Simulation summary

Compound; Symmetry; Theory; Calculated band gap [eV]
RbAg2AsS4; I222; r2SCANh; 1.77
elpasolite K2LiAlF6; -; DD-RSH-CAM; 14.68
Mg2Zr5O12; P-1; DD-r2SCANH with spin-orbit coupling; 6.59
MgP4O6Cl10; P-1; DFT-HSE06; 5.49